Computed values

Crystal & Symmetry & Theory & Result \\
\hline
Sr₂ZrAlO₆ & Fm3̄m & DFT (LDA) & average DOS within approximately ±0.2 eV of the Fermi level 0.443 states/eV per atom \\
TbCuP₂ & I4̄m2 & DFT-HSE06 & average DOS within approximately ±0.2 eV of the Fermi level 0.191 states/eV per atom; degree of spin polarisation around EF 3.07 %; largest atomic spin magnetic moment 6.041 μ_B \\
RhPd & I4₁/amd & DFT-r2SCAN & average DOS within approximately ±0.2 eV of the Fermi level 1.644 states/eV per atom; ⟨vF⟩ 3.122 10⁵ m/s \\
Na₂Rh & Fm3̄m & DFT-r2SCAN & average DOS within approximately ±0.2 eV of the Fermi level 1.362 states/eV per atom; ⟨vF⟩ 1.180 10⁵ m/s; degree of spin polarisation around EF -95.21 %; largest atomic spin magnetic moment 1.101 μ_B \\